Simulation summary

Q: What does scalar-relativistic CCSD(T) give for a single gas-phase pair of neutral Li and Re atoms (lowest electronic state found, unrestricted calculation) (remark: unlike r2SCAN's)?
A: The net number of unpaired spins (0.9 Å apart) is 2 and the net number of unpaired spins (1 Å apart) is 2.

Task: estimate the ωB97M-V//ωB97X-D3(BJ) result for the gas-phase dissociation IrCp(CO)(py)⁺ → IrCp(py) + CO⁺ (py: pyridine) (remark: not checked against measurements).
Answer: dissociation energy at 0 K 9.40 eV

Q: What does transition-state theory on optB88-vdW//r2SCAN+rVV10 give for the reaction [C6H13S]* + Ru(EtCp)2 → EtCp* + [C6H13S]Ru(EtCp) (Ru(EtCp)2 = bis(ethylcyclopentadienyl)ruthenium) at a full inhibitor layer of hexanethiol (bound by HexSH → C6H13S* + ½ H2; 5.7 per nm²), less one molecule per cell, on clean ruthenium (0001) surface (cell footprint 1.57 nm², gas pressure set to 10 Pa) (remark: not checked against measurements; an inhibitor lifts off the surface, over an unknown barrier; from a constrained structure, not a true saddle; includes a rearrangement of the surface; the top may be a constrained point on the way into the layer; with estimated vibrations)?
A: The log10 of the rate constant of the reaction from the adsorbed state in s⁻¹ (250 °C) is -19.2.

Q: What does rev-vdW-DF2 give for one Ag atom replacing one Si atom 1.4 Å under the Si-terminated (111) face of NiSi2?
A: The height of Ag above the clean surface's top atoms is -1.52 Å, the displacement of Ag from the lattice site is 0.08 Å, the distance from Ag to the nearest Ni is 2.51 Å, the distance from Ag to the nearest Si is 2.61 Å, the Bader charge of Ag is -0.24 e and the largest displacement of a host atom is 0.24 Å.

Q: What does harmonic transition-state theory on r2SCAN+rVV10//rev-vdW-DF2 give for the reaction Al(Me-amd)(CH3)* → Al(CH3)* + Me-amd* on Al-terminated RuAl(100) (Me-amd: N,N'-dimethylacetamidinate) (remark: the same calculation in rev-vdW-DF2 missed its lab check on barriers)?
A: The log10 of the forward rate constant in s⁻¹ (200 °C) is 6.2, the log10 of the forward rate constant in s⁻¹ (300 °C) is 7.6, the log10 of the forward rate constant in s⁻¹ (400 °C) is 8.6 and the log10 of the backward rate constant in s⁻¹ (300 °C, per site at unit coverages) is 9.7.

Q: What does ωB97M-V//r2SCAN+rVV10 give for the etch reaction ZrF4(s) + 2 THF(g) → ZrF4(THF)2(g) of bulk ZrF4 (C2/c) (remark: only r2SCAN+rVV10 has a lab check's verdict)?
A: The overall reaction energy per atom removed is 0.65 eV.

Task: estimate the rev-vdW-DF2 result for the reaction CH3Cl* → CH3* + Cl* on Si-terminated CoSi2(111) (remark: not checked against measurements).
Answer: reaction energy (each species adsorbed separately) -1.39 eV

Q: What does PBE0-D3(BJ)/SMD//B3LYP-D4 give for the aqueous cleavage of the Si-N bond of Si(NH2)2F-NHSiH3 (a cluster model of silicon nitride) by HF2⁻ (4 further explicit waters, etchant at 1 mol/L, associative path) (remark: this method missed its lab check)?
A: The Gibbs energy of the reactant complex relative to the separated reactants (25 °C) is 14.5 kJ/mol, the Gibbs energy of the first transition state relative to the separated reactants (Si-F forms and H transfer, 25 °C) is 37.4 kJ/mol, the Gibbs energy of the first intermediate relative to the separated reactants (adduct, 25 °C) is 1.7 kJ/mol, the Gibbs energy of the second transition state relative to the separated reactants (H transfer, 25 °C) is 3.4 kJ/mol, the Gibbs energy of the second intermediate relative to the separated reactants (adduct, 25 °C) is -28.3 kJ/mol and the Gibbs energy of the third transition state relative to the separated reactants (Si-F forms, 25 °C) is 25.9 kJ/mol.

Q: What does rev-vdW-DF2//r2SCAN+rVV10 give for 4H-SiC(0001), with one H on each top Si atom, after adsorbing 6.1 HCl per nm² (surface unit cell of 0.98 nm²) (remark: a rebuilt layer, which a real surface needn't reach; on the hexagonally stacked one of this polytype's two terraces; r2SCAN+rVV10 missed its lab check on level shifts)?
A: The shift of the vacuum level from the unmodified surface (against the potential deep in the slab) is 0.13 eV.

Q: What does transition-state theory on HSE06-D3(BJ)//r2SCAN+rVV10 give for the reaction Hf(NMe2)4 → HfC8H24N4(H)* (in which the surface's O-H bond parts, with what it took from the surface in brackets; Hf(NMe2)4 = tetrakis(dimethylamido)hafnium) at a full inhibitor layer of benzenethiol (bound by PhSH + OH* → C6H5S* + H2O; 4.2 per nm²) on a-HfO2 (6.7 OH/nm²) (cell footprint 1.19 nm², gas pressure set to 10 Pa) (remark: not checked against measurements; a product has no bond to the surface, and might desorb; an unconfirmed saddle; one patch of a glass that a learned potential made; other bonds change too; the product can fall back, so it assumes a further step that takes 1 s; with estimated vibrations)?
A: The log10 of the net rate per site in s⁻¹, ignoring competing reactions (150 °C) is -26.6, the log10 of the net rate per site in s⁻¹, ignoring competing reactions (250 °C) is -22.6 and the log10 of the net rate per site in s⁻¹, ignoring competing reactions (350 °C) is -21.4.

Q: What does HSE06 + transition-state theory with a kT/h prefactor give for an O vacancy near the interface of HfO2/SiO2 on Si(110) (0.5 Å into the amorphous SiO2 from interface 1, the upper (110) face of Si against SiO2, total charge 0, reaction: Si-Si + H2 → Si-H + H-Si) (remark: one path at one site in one model; not checked against measurements)?
A: The log10 of the zero-point-corrected forward rate per second (at 125 °C) is -2.4, the log10 of the zero-point-corrected forward rate per second (at 400 °C) is 4.1, the log10 of the zero-point-corrected reverse rate per second (at 125 °C) is -10.7 and the log10 of the zero-point-corrected reverse rate per second (at 400 °C) is -0.8.

Q: What does rev-vdW-DF2 give for AlH(EtCp) adsorbed on Al/Co-terminated CoAl(110) (remark: some starts fell apart, so it may be short-lived)?
A: The shortest bond from adsorbate Al to surface Co is 2.29 Å, the shortest bond from adsorbate Al to surface Al is 2.52 Å, the shortest bond from adsorbate C to surface Co is 2.07 Å, the shortest bond from adsorbate C to surface Al is 2.51 Å, the shortest bond from adsorbate H to surface Co is 1.55 Å and the longest C-C bond length within the adsorbate is 1.54 Å.

Task: estimate the ωB97X-D3(BJ) result for the gas-phase reaction Al(CH3CH(CH3)O)(CH3)2 + Si(OH)2(OSiH3)2 → Al(OSi(OH)(OSiH3)2)(CH3)2 + CH3CH(CH3)OH (second reactant: a molecular model of a geminal silanol; surface modeled: silica).
Answer: Al-O distance (reacting bond in the first reactant) 1.70 Å, Al-O Mayer bond order (reacting bond in the first reactant) 1.14, Hirshfeld charge on the Al in the first reactant 0.61 e, H-O distance (reacting bond in the second reactant) 0.96 Å and H-O Mayer bond order (reacting bond in the second reactant) 0.93

Q: What does PBEsol give for the band of the Si-H stretch of SiH bonded to Ge and two Si (one mode per cell) at the reacting site after the step SiH2* → SiH* + H* (bridging neighbouring atoms of two dimers in one row (Si and Ge)) on (2×1)-reconstructed Si(001) with all other surface sites left bare (2.4 nm² supercell) (remark: not checked against measurements; the product may have lower forms)?
A: The infrared intensity (per cell, field normal to the surface) is 2.4 km/mol.

Q: What does BEEF-vdW on rescaled rev-vdW-DF2 geometries give for substitutional I at a site 2.2 Å below the Ta(110) surface (remark: the same calculation in rev-vdW-DF2 missed its lab check on pure metals)?
A: The substitution energy (I taken from gaseous HI minus ½ H2, Ta returned to solid Ta) is 2.69 eV and the segregation energy (from the like site 4.6 Å deep, negative if this site is favored) is 0.60 eV.

Task: estimate the r2SCAN + Boltzmann transport with a constant relaxation time result for Au2InGa2 (P63/mmc) (r2SCAN structure) (remark: this method missed its lab check on Hall coefficients for a constant mean free path).
Answer: ordinary weak-field Hall coefficient at 295 K (negative if electron-like) (field along a) 0.158 ×10⁻¹⁰ m³/C, ordinary weak-field Hall coefficient at 295 K (negative if electron-like) (field along c) 1.75 ×10⁻¹⁰ m³/C and ordinary weak-field Hall coefficient at 295 K (negative if electron-like) (averaged over directions) 0.690 ×10⁻¹⁰ m³/C